We ran r2SCAN-D4//ωB97X-D3(BJ) on the gas-phase dissociative electron attachment e⁻ + SiH(NMe2)3 → Si(NMe2)3⁻ + H (remark: not checked against measurements) and found that its thermochemical threshold energy at 0 K is 2.89 eV. When the gas-phase ion-pair formation e⁻ + CuH(dmap) → CuH⁻ + dmap⁺ (rearranged) + e⁻ (dmap: 1-dimethylamino-2-propoxo) is calculated with PBE0-D3(BJ)//ωB97X-D3(BJ) (remark: not checked against measurements), the thermochemical threshold energy at 0 K is 7.11 eV.